Computed values

formula, symmetry, functional, net magnetic moment μ [μB/atom]
CrSbS3, P3m1, rev-vdW-DF2, 0.6